Relaxed structures from a DFT study of C substituting for Si at the coincidence interface of Si-terminated CoSi2(111) with two sheets of graphene

They can include metastable forms and reference structures, such as a clean host or a free molecule. Learned potentials proposed many of the starting structures, and made any amorphous part.

A slab (C85Co36Si71), relaxed in r2SCAN+rVV10 with the first 69 atoms held:
192
Lattice="5.6295 9.7506 0 -11.259 0 0 0 0 30.24" pbc="T T F"
C -9.938 0.454 9.83
C -2.432 0.453 9.834
C -4.844 0.918 9.834
C -1.091 0.918 9.83
C -7.257 1.382 9.833
C -3.504 1.382 9.837
C -9.669 1.847 9.827
C -5.916 1.847 9.832
C -8.33 2.31 9.832
C -0.823 2.311 9.827
C -3.235 2.775 9.834
C 0.517 2.775 9.83
C -5.648 3.239 9.827
C -1.894 3.239 9.832
C -8.061 3.704 9.834
C -4.308 3.704 9.83
C -6.72 4.168 9.83
C 0.786 4.169 9.834
C -1.627 4.632 9.833
C 2.126 4.632 9.837
C -4.04 5.097 9.827
C -0.287 5.098 9.832
C -6.452 5.561 9.827
C -2.7 5.56 9.832
C -5.112 6.025 9.83
C 2.394 6.025 9.834
C -0.019 6.489 9.827
C 3.735 6.489 9.832
C -2.432 6.954 9.834
C 1.321 6.954 9.83
C -4.844 7.419 9.834
C -1.091 7.419 9.83
C -3.504 7.883 9.837
C 4.002 7.883 9.833
C -5.916 8.348 9.832
C 1.59 8.347 9.827
C -0.823 8.812 9.827
C 2.929 8.811 9.832
C -3.236 9.276 9.834
C 0.517 9.275 9.83
C -1.895 9.74 9.832
C 5.611 9.74 9.827
Si -9.134 0.296 13.237
Si -5.378 0.299 13.237
Si -1.629 0.3 13.237
Si -3.504 3.547 13.237
Si 0.252 3.55 13.237
Si -7.258 3.551 13.237
Si -5.378 6.8 13.237
Si -1.629 6.801 13.237
Si 2.125 6.797 13.237
Co -9.133 2.464 13.892
Co -5.382 2.466 13.892
Co -1.626 2.467 13.892
Co -7.255 5.717 13.892
Co -3.503 5.714 13.892
Co 0.248 5.716 13.892
Co -5.382 8.966 13.892
Co -1.626 8.968 13.892
Co 2.126 8.964 13.892
Si -7.257 1.382 14.658
Si -3.504 1.382 14.655
Si 0.249 1.382 14.657
Si -5.38 4.632 14.657
Si -1.627 4.632 14.658
Si 2.126 4.632 14.655
Si -3.504 7.883 14.655
Si 0.249 7.883 14.657
Si 4.002 7.883 14.658
C -6.15 0.439 6.461
C -2.397 0.439 6.461
C -8.562 0.904 6.461
C -4.809 0.904 6.461
C -7.222 1.368 6.461
C 0.284 1.368 6.46
C -9.635 1.832 6.461
C -2.128 1.832 6.461
C -4.541 2.297 6.461
C -0.788 2.296 6.461
C -6.954 2.761 6.461
C -3.201 2.761 6.461
C -9.366 3.225 6.461
C -5.613 3.225 6.461
C -8.026 3.689 6.461
C -0.52 3.689 6.461
C -2.933 4.154 6.461
C 0.82 4.154 6.461
C -5.345 4.618 6.46
C -1.592 4.618 6.461
C -7.758 5.082 6.461
C -4.005 5.082 6.461
C -6.418 5.547 6.461
C 1.088 5.547 6.461
C -1.324 6.011 6.461
C 2.429 6.011 6.461
C -3.737 6.475 6.461
C 0.016 6.475 6.461
C -6.15 6.94 6.461
C -2.397 6.939 6.461
C -4.809 7.404 6.461
C 2.697 7.404 6.461
C 0.284 7.868 6.46
C 4.037 7.868 6.461
C -2.128 8.333 6.461
C 1.625 8.332 6.461
C -4.541 8.797 6.461
C -0.788 8.797 6.461
C -3.201 9.261 6.461
C 4.305 9.261 6.461
C -5.613 9.725 6.461
C 1.893 9.725 6.461
Si -9.14 2.464 16.173
Si -5.376 2.465 16.173
Si -1.628 2.465 16.163
Si -7.256 5.716 16.191
Si -3.499 5.709 16.173
Si 0.245 5.71 16.173
Si -5.383 8.972 16.173
Si -1.627 8.965 16.173
Si 2.128 8.97 16.172
Co -7.258 1.387 16.949
Co -3.507 7.879 16.947
Co 0.254 7.88 16.949
Co -3.504 1.383 16.951
Co 0.247 1.383 16.956
Co -5.36 4.622 16.989
Co -1.626 4.629 16.958
Co 2.108 4.621 16.987
Co 4.002 7.904 16.989
Si -9.128 0.295 17.678
Si -5.389 0.295 17.675
Si -1.63 0.313 17.73
Si -7.256 3.55 17.683
Si -3.493 3.54 17.731
Si 0.24 3.542 17.73
Si -5.38 6.8 17.683
Si -1.627 6.806 17.678
Si 2.126 6.798 17.684
Si -7.266 1.37 19.246
Si -3.554 1.351 19.193
Si 0.278 1.359 19.201
Si -1.63 4.66 19.203
Si -3.504 7.877 19.246
Si 0.238 7.875 19.246
Si -5.324 4.59 19.29
Si 2.066 4.594 19.29
Si 3.997 7.946 19.29
Co -9.14 0.29 19.985
Co -5.392 0.288 19.984
Co -7.26 3.54 19.988
Co -5.384 6.794 19.989
Co -1.634 6.791 19.986
Co 2.12 6.796 19.988
Co -1.637 0.531 20.096
Co -3.309 3.42 20.097
Co 0.06 3.435 20.098
C -1.615 2.473 20.154
Si -9.137 2.456 20.756
Si -5.383 2.454 20.755
Si -7.262 5.709 20.754
Si -3.505 5.705 20.755
Si 0.242 5.711 20.757
Si -5.387 8.965 20.755
Si -1.636 8.957 20.763
Si 2.118 8.964 20.754
Co -1.629 2.461 22.016
Si -1.633 0.205 22.341
Si -9.125 0.283 22.285
Si -5.402 0.283 22.283
Si -7.261 3.528 22.291
Si -3.584 3.586 22.342
Si 0.324 3.588 22.346
Si -5.373 6.799 22.291
Si -1.632 6.808 22.285
Si 2.109 6.8 22.291
Co -5.379 2.47 23.049
Co -7.262 5.708 23.04
Co -5.4 8.957 23.049
Co 2.133 8.959 23.048
Co -9.142 2.469 23.052
Co -3.517 5.697 23.051
Co 0.253 5.699 23.053
Co -1.634 8.957 23.054
Si -3.497 1.382 23.519
Si 0.233 1.382 23.52
Si -1.631 4.615 23.522
Si -7.261 1.375 23.713
Si -5.422 4.646 23.704
Si 2.159 4.647 23.707
Si 3.996 7.835 23.702
Si -3.511 7.875 23.713
Si 0.245 7.877 23.713

A slab (C84Co36Si72), relaxed in r2SCAN+rVV10 with the first 69 atoms held:
192
Lattice="5.6295 9.7506 0 -11.259 0 0 0 0 30.24" pbc="T T F"
C -9.938 0.454 9.83
C -2.432 0.453 9.834
C -4.844 0.918 9.834
C -1.091 0.918 9.83
C -7.257 1.382 9.833
C -3.504 1.382 9.837
C -9.669 1.847 9.827
C -5.916 1.847 9.832
C -8.33 2.31 9.832
C -0.823 2.311 9.827
C -3.235 2.775 9.834
C 0.517 2.775 9.83
C -5.648 3.239 9.827
C -1.894 3.239 9.832
C -8.061 3.704 9.834
C -4.308 3.704 9.83
C -6.72 4.168 9.83
C 0.786 4.169 9.834
C -1.627 4.632 9.833
C 2.126 4.632 9.837
C -4.04 5.097 9.827
C -0.287 5.098 9.832
C -6.452 5.561 9.827
C -2.7 5.56 9.832
C -5.112 6.025 9.83
C 2.394 6.025 9.834
C -0.019 6.489 9.827
C 3.735 6.489 9.832
C -2.432 6.954 9.834
C 1.321 6.954 9.83
C -4.844 7.419 9.834
C -1.091 7.419 9.83
C -3.504 7.883 9.837
C 4.002 7.883 9.833
C -5.916 8.348 9.832
C 1.59 8.347 9.827
C -0.823 8.812 9.827
C 2.929 8.811 9.832
C -3.236 9.276 9.834
C 0.517 9.275 9.83
C -1.895 9.74 9.832
C 5.611 9.74 9.827
Si -9.134 0.296 13.237
Si -5.378 0.299 13.237
Si -1.629 0.3 13.237
Si -3.504 3.547 13.237
Si 0.252 3.55 13.237
Si -7.258 3.551 13.237
Si -5.378 6.8 13.237
Si -1.629 6.801 13.237
Si 2.125 6.797 13.237
Co -9.133 2.464 13.892
Co -5.382 2.466 13.892
Co -1.626 2.467 13.892
Co -7.255 5.717 13.892
Co -3.503 5.714 13.892
Co 0.248 5.716 13.892
Co -5.382 8.966 13.892
Co -1.626 8.968 13.892
Co 2.126 8.964 13.892
Si -7.257 1.382 14.658
Si -3.504 1.382 14.655
Si 0.249 1.382 14.657
Si -5.38 4.632 14.657
Si -1.627 4.632 14.658
Si 2.126 4.632 14.655
Si -3.504 7.883 14.655
Si 0.249 7.883 14.657
Si 4.002 7.883 14.658
C -6.755 0.233 6.439
C -3.002 0.232 6.44
C -9.167 0.697 6.44
C -5.415 0.697 6.439
C -7.827 1.161 6.44
C -0.321 1.161 6.44
C -10.24 1.625 6.44
C -2.734 1.625 6.44
C -5.146 2.09 6.44
C -1.394 2.09 6.44
C -7.559 2.554 6.44
C -3.806 2.554 6.44
C -6.219 3.018 6.44
C 1.287 3.018 6.439
C -8.632 3.483 6.44
C -1.125 3.483 6.44
C -3.538 3.947 6.44
C 0.215 3.947 6.439
C -5.951 4.411 6.439
C -2.198 4.411 6.44
C -8.363 4.876 6.439
C -4.61 4.875 6.439
C -7.023 5.34 6.439
C 0.483 5.34 6.439
C -1.929 5.804 6.44
C 1.823 5.804 6.44
C -4.342 6.269 6.439
C -0.589 6.269 6.439
C -6.755 6.733 6.439
C -3.002 6.733 6.439
C -5.415 7.197 6.439
C 2.092 7.197 6.44
C -0.321 7.661 6.439
C 3.432 7.661 6.44
C -2.734 8.126 6.439
C 1.019 8.126 6.439
C -5.146 8.59 6.439
C -1.394 8.59 6.439
C -3.806 9.054 6.44
C 3.7 9.055 6.44
C 1.287 9.519 6.439
C 5.04 9.519 6.44
Si -9.134 2.464 16.178
Si -5.382 2.464 16.178
Si -1.628 2.464 16.178
Si -7.258 5.714 16.178
Si -3.505 5.714 16.178
Si 0.248 5.714 16.178
Si -5.382 8.964 16.178
Si -1.628 8.964 16.178
Si 2.125 8.964 16.178
Co -7.257 1.381 16.955
Co -3.504 1.381 16.952
Co 0.249 1.381 16.954
Co -5.381 4.631 16.954
Co -1.627 4.631 16.955
Co 2.126 4.631 16.953
Co -3.504 7.881 16.953
Co 0.249 7.881 16.954
Co 4.002 7.881 16.955
Si -9.134 0.297 17.687
Si -5.381 0.298 17.687
Si -1.628 0.298 17.687
Si -7.257 3.548 17.687
Si -3.504 3.547 17.687
Si 0.249 3.548 17.687
Si -5.38 6.798 17.687
Si -1.628 6.798 17.687
Si 2.125 6.798 17.687
Si -7.27 1.369 19.256
Si -3.517 1.369 19.254
Si 0.236 1.369 19.256
Si -5.394 4.619 19.256
Si -1.641 4.619 19.256
Si 2.113 4.619 19.255
Si -3.517 7.869 19.255
Si 0.236 7.869 19.256
Si 3.989 7.869 19.256
Co -9.147 0.286 19.988
Co -5.394 0.286 19.988
Co -1.641 0.286 19.988
Co -7.27 3.536 19.989
Co -3.517 3.536 19.988
Co 0.236 3.536 19.988
Co -5.394 6.786 19.989
Co -1.641 6.786 19.988
Co 2.112 6.786 19.989
Si -9.146 2.453 20.762
Si -5.393 2.453 20.762
Si -1.64 2.453 20.761
Si -7.269 5.703 20.763
Si -3.516 5.703 20.762
Si 0.236 5.703 20.762
Si -5.393 8.953 20.762
Si -1.64 8.953 20.762
Si 2.113 8.953 20.762
Si -9.147 0.285 22.29
Si -5.394 0.285 22.29
Si -1.641 0.285 22.29
Si -7.271 3.535 22.29
Si -3.517 3.535 22.29
Si 0.236 3.535 22.29
Si -5.394 6.785 22.29
Si -1.641 6.785 22.29
Si 2.112 6.785 22.29
Co -9.147 2.451 23.045
Co -5.394 2.451 23.045
Co -1.641 2.451 23.044
Co -7.271 5.701 23.045
Co -3.518 5.701 23.045
Co 0.235 5.701 23.045
Co -5.394 8.951 23.045
Co -1.641 8.951 23.044
Co 2.112 8.951 23.045
Si -7.271 1.367 23.7
Si -3.518 1.367 23.701
Si 0.235 1.367 23.7
Si -5.394 4.617 23.701
Si -1.642 4.617 23.7
Si 2.111 4.617 23.701
Si -3.518 7.868 23.7
Si 0.235 7.868 23.7
Si 3.988 7.868 23.701

A slab (C85Co36Si71), relaxed in r2SCAN+rVV10 with the first 69 atoms held:
192
Lattice="5.6295 9.7506 0 -11.259 0 0 0 0 30.24" pbc="T T F"
C -9.938 0.454 9.83
C -2.432 0.453 9.834
C -4.844 0.918 9.834
C -1.091 0.918 9.83
C -7.257 1.382 9.833
C -3.504 1.382 9.837
C -9.669 1.847 9.827
C -5.916 1.847 9.832
C -8.33 2.31 9.832
C -0.823 2.311 9.827
C -3.235 2.775 9.834
C 0.517 2.775 9.83
C -5.648 3.239 9.827
C -1.894 3.239 9.832
C -8.061 3.704 9.834
C -4.308 3.704 9.83
C -6.72 4.168 9.83
C 0.786 4.169 9.834
C -1.627 4.632 9.833
C 2.126 4.632 9.837
C -4.04 5.097 9.827
C -0.287 5.098 9.832
C -6.452 5.561 9.827
C -2.7 5.56 9.832
C -5.112 6.025 9.83
C 2.394 6.025 9.834
C -0.019 6.489 9.827
C 3.735 6.489 9.832
C -2.432 6.954 9.834
C 1.321 6.954 9.83
C -4.844 7.419 9.834
C -1.091 7.419 9.83
C -3.504 7.883 9.837
C 4.002 7.883 9.833
C -5.916 8.348 9.832
C 1.59 8.347 9.827
C -0.823 8.812 9.827
C 2.929 8.811 9.832
C -3.236 9.276 9.834
C 0.517 9.275 9.83
C -1.895 9.74 9.832
C 5.611 9.74 9.827
Si -9.134 0.296 13.237
Si -5.378 0.299 13.237
Si -1.629 0.3 13.237
Si -3.504 3.547 13.237
Si 0.252 3.55 13.237
Si -7.258 3.551 13.237
Si -5.378 6.8 13.237
Si -1.629 6.801 13.237
Si 2.125 6.797 13.237
Co -9.133 2.464 13.892
Co -5.382 2.466 13.892
Co -1.626 2.467 13.892
Co -7.255 5.717 13.892
Co -3.503 5.714 13.892
Co 0.248 5.716 13.892
Co -5.382 8.966 13.892
Co -1.626 8.968 13.892
Co 2.126 8.964 13.892
Si -7.257 1.382 14.658
Si -3.504 1.382 14.655
Si 0.249 1.382 14.657
Si -5.38 4.632 14.657
Si -1.627 4.632 14.658
Si 2.126 4.632 14.655
Si -3.504 7.883 14.655
Si 0.249 7.883 14.657
Si 4.002 7.883 14.658
C -6.173 0.369 6.458
C -2.42 0.369 6.458
C -8.585 0.833 6.458
C -4.832 0.833 6.459
C -7.245 1.297 6.459
C 0.261 1.297 6.458
C -9.658 1.762 6.458
C -2.152 1.762 6.458
C -4.564 2.226 6.458
C -0.811 2.226 6.458
C -6.977 2.691 6.458
C -3.224 2.69 6.458
C -9.389 3.155 6.458
C -5.637 3.155 6.458
C -8.049 3.619 6.458
C -0.543 3.619 6.458
C -2.956 4.083 6.458
C 0.797 4.083 6.458
C -5.368 4.548 6.458
C -1.615 4.548 6.458
C -7.781 5.012 6.458
C -4.028 5.012 6.458
C -6.441 5.476 6.458
C 1.065 5.476 6.458
C -1.347 5.941 6.458
C 2.406 5.941 6.458
C -3.76 6.405 6.458
C -0.007 6.405 6.458
C -6.173 6.869 6.458
C -2.42 6.869 6.458
C -4.832 7.333 6.458
C 2.674 7.334 6.458
C 0.261 7.798 6.458
C 4.014 7.798 6.458
C -2.152 8.262 6.458
C 1.601 8.262 6.458
C -4.564 8.727 6.458
C -0.811 8.726 6.458
C -3.224 9.191 6.459
C 4.282 9.191 6.458
C -5.637 9.655 6.458
C 1.87 9.655 6.458
Si -9.133 2.462 16.178
Si -5.375 2.468 16.167
Si -1.633 2.466 16.172
Si -7.245 5.704 16.18
Si -3.507 5.703 16.167
Si 0.231 5.701 16.183
Si -5.385 8.969 16.17
Si -1.622 8.97 16.173
Si 2.127 9.003 16.185
Co -3.507 7.88 16.928
Co 0.255 7.888 16.945
Co 3.999 7.889 16.945
Co -7.249 1.383 16.952
Co -3.504 1.425 17.01
Co 0.243 1.38 16.953
Co -5.363 4.615 16.979
Co -1.655 4.611 16.996
Co 2.124 4.626 16.954
Si -1.626 6.802 17.65
Si -9.133 0.302 17.673
Si -5.378 0.297 17.709
Si -1.63 0.3 17.706
Si -7.261 3.545 17.701
Si 0.249 3.54 17.702
Si -5.384 6.799 17.654
Si 2.127 6.794 17.673
Si -3.512 3.559 17.827
Si -7.27 1.346 19.236
Si 0.247 1.349 19.245
Si -3.51 7.909 19.2
Si 0.269 7.894 19.246
Si 3.975 7.894 19.244
Si -3.5 1.43 19.298
Si -5.387 4.604 19.254
Si -1.64 4.603 19.277
Si 2.118 4.592 19.257
Co -5.412 6.8 19.943
Co -1.611 6.808 19.934
Co -9.136 0.279 19.983
Co -5.371 0.309 20.025
Co -1.658 0.308 20.023
Co -7.259 3.507 20.013
Co 0.227 3.504 20.013
Co 2.125 6.775 19.97
Co -3.521 3.614 20.393
Si -3.507 5.86 20.58
Si -5.434 2.426 20.725
Si -7.271 5.685 20.742
Si 0.253 5.691 20.722
Si -5.395 8.946 20.736
Si -1.616 8.949 20.738
Si -9.14 2.427 20.76
Si -1.6 2.435 20.805
Si 2.114 8.923 20.788
C -2.847 3.558 22.166
Si -5.376 6.698 22.245
Si -1.633 6.701 22.229
Si -9.131 0.212 22.269
Si -1.604 0.193 22.317
Si -5.307 0.357 22.346
Si -7.162 3.438 22.309
Si 0.283 3.421 22.317
Si 2.14 6.705 22.262
Co -4.459 2.813 22.737
Co -3.508 5.28 22.73
Co -7.25 5.601 23.042
Co 0.247 5.619 23.006
Co -5.347 8.84 23.01
Co -1.574 8.871 23.019
Co -9.069 2.398 23.057
Co -1.729 2.381 23.09
Co 2.118 8.844 23.088
Si -1.565 4.563 23.64
Si -3.479 7.691 23.583
Si 0.265 7.747 23.628
Si -7.352 1.206 23.733
Si 0.256 1.284 23.703
Si -5.423 4.62 23.704
Si 2.112 4.581 23.663
Si 4.011 7.771 23.663
Si -3.404 1.107 23.88

A slab (C84Co36Si72), relaxed in r2SCAN+rVV10 with the first 69 atoms held:
192
Lattice="5.6295 9.7506 0 -11.259 0 0 0 0 30.24" pbc="T T F"
C -9.938 0.454 9.83
C -2.432 0.453 9.834
C -4.844 0.918 9.834
C -1.091 0.918 9.83
C -7.257 1.382 9.833
C -3.504 1.382 9.837
C -9.669 1.847 9.827
C -5.916 1.847 9.832
C -8.33 2.31 9.832
C -0.823 2.311 9.827
C -3.235 2.775 9.834
C 0.517 2.775 9.83
C -5.648 3.239 9.827
C -1.894 3.239 9.832
C -8.061 3.704 9.834
C -4.308 3.704 9.83
C -6.72 4.168 9.83
C 0.786 4.169 9.834
C -1.627 4.632 9.833
C 2.126 4.632 9.837
C -4.04 5.097 9.827
C -0.287 5.098 9.832
C -6.452 5.561 9.827
C -2.7 5.56 9.832
C -5.112 6.025 9.83
C 2.394 6.025 9.834
C -0.019 6.489 9.827
C 3.735 6.489 9.832
C -2.432 6.954 9.834
C 1.321 6.954 9.83
C -4.844 7.419 9.834
C -1.091 7.419 9.83
C -3.504 7.883 9.837
C 4.002 7.883 9.833
C -5.916 8.348 9.832
C 1.59 8.347 9.827
C -0.823 8.812 9.827
C 2.929 8.811 9.832
C -3.236 9.276 9.834
C 0.517 9.275 9.83
C -1.895 9.74 9.832
C 5.611 9.74 9.827
Si -9.134 0.296 13.237
Si -5.378 0.299 13.237
Si -1.629 0.3 13.237
Si -3.504 3.547 13.237
Si 0.252 3.55 13.237
Si -7.258 3.551 13.237
Si -5.378 6.8 13.237
Si -1.629 6.801 13.237
Si 2.125 6.797 13.237
Co -9.133 2.464 13.892
Co -5.382 2.466 13.892
Co -1.626 2.467 13.892
Co -7.255 5.717 13.892
Co -3.503 5.714 13.892
Co 0.248 5.716 13.892
Co -5.382 8.966 13.892
Co -1.626 8.968 13.892
Co 2.126 8.964 13.892
Si -7.257 1.382 14.658
Si -3.504 1.382 14.655
Si 0.249 1.382 14.657
Si -5.38 4.632 14.657
Si -1.627 4.632 14.658
Si 2.126 4.632 14.655
Si -3.504 7.883 14.655
Si 0.249 7.883 14.657
Si 4.002 7.883 14.658
C -3.835 0.016 6.459
C -0.082 0.016 6.459
C -6.248 0.481 6.459
C -2.495 0.481 6.46
C -8.66 0.945 6.459
C -4.907 0.945 6.46
C -7.32 1.409 6.46
C 0.186 1.409 6.459
C -9.733 1.874 6.459
C -2.226 1.874 6.459
C -4.639 2.338 6.459
C -0.886 2.338 6.459
C -7.052 2.802 6.46
C -3.299 2.802 6.46
C -5.711 3.267 6.459
C 1.795 3.267 6.459
C -8.124 3.731 6.46
C -0.618 3.731 6.459
C -3.031 4.195 6.459
C 0.722 4.195 6.46
C -5.443 4.659 6.459
C -1.69 4.659 6.46
C -7.856 5.124 6.459
C -4.103 5.124 6.459
C -6.516 5.588 6.459
C 0.991 5.588 6.459
C -1.422 6.052 6.46
C 2.331 6.052 6.46
C -3.835 6.517 6.459
C -0.082 6.517 6.459
C -6.248 6.981 6.459
C -2.495 6.981 6.46
C -4.907 7.445 6.46
C 2.599 7.445 6.459
C 0.186 7.91 6.459
C 3.939 7.91 6.46
C -2.226 8.374 6.459
C 1.527 8.374 6.459
C -4.639 8.838 6.459
C -0.886 8.838 6.459
C -3.299 9.303 6.46
C 4.207 9.303 6.46
Si -9.135 2.463 16.178
Si -5.382 2.464 16.178
Si -1.628 2.464 16.178
Si -7.258 5.714 16.178
Si -3.505 5.714 16.178
Si 0.248 5.714 16.178
Si -5.382 8.964 16.178
Si -1.628 8.964 16.178
Si 2.124 8.964 16.178
Co -7.257 1.381 16.955
Co -3.504 1.381 16.953
Co 0.249 1.381 16.954
Co -5.381 4.631 16.954
Co -1.628 4.631 16.955
Co 2.125 4.631 16.953
Co -3.504 7.881 16.953
Co 0.249 7.881 16.954
Co 4.002 7.881 16.955
Si -9.134 0.297 17.687
Si -5.381 0.298 17.687
Si -1.628 0.298 17.687
Si -7.258 3.548 17.687
Si -3.504 3.547 17.687
Si 0.249 3.548 17.687
Si -5.381 6.798 17.687
Si -1.628 6.798 17.687
Si 2.125 6.797 17.687
Si -7.271 1.369 19.256
Si -3.518 1.369 19.255
Si 0.236 1.369 19.256
Si -5.394 4.619 19.256
Si -1.641 4.619 19.256
Si 2.112 4.619 19.255
Si -3.518 7.869 19.255
Si 0.235 7.869 19.256
Si 3.989 7.869 19.256
Co -9.147 0.285 19.988
Co -5.394 0.285 19.988
Co -1.641 0.286 19.988
Co -7.271 3.536 19.988
Co -3.518 3.535 19.988
Co 0.236 3.536 19.988
Co -5.394 6.786 19.988
Co -1.641 6.786 19.989
Co 2.112 6.786 19.988
Si -9.146 2.453 20.762
Si -5.393 2.453 20.762
Si -1.64 2.453 20.762
Si -7.27 5.703 20.762
Si -3.517 5.703 20.762
Si 0.236 5.703 20.762
Si -5.393 8.953 20.762
Si -1.64 8.953 20.762
Si 2.113 8.953 20.762
Si -9.147 0.284 22.29
Si -5.394 0.284 22.29
Si -1.641 0.285 22.29
Si -7.271 3.535 22.29
Si -3.518 3.535 22.29
Si 0.235 3.535 22.29
Si -5.394 6.785 22.29
Si -1.642 6.785 22.29
Si 2.112 6.785 22.29
Co -9.148 2.45 23.045
Co -5.395 2.45 23.045
Co -1.642 2.45 23.045
Co -7.271 5.701 23.045
Co -3.518 5.7 23.045
Co 0.235 5.7 23.045
Co -5.395 8.951 23.045
Co -1.642 8.951 23.045
Co 2.111 8.951 23.045
Si -7.272 1.367 23.7
Si -3.519 1.367 23.701
Si 0.234 1.367 23.7
Si -5.395 4.617 23.7
Si -1.642 4.617 23.7
Si 2.111 4.617 23.701
Si -3.519 7.867 23.701
Si 0.234 7.867 23.7
Si 3.987 7.867 23.7
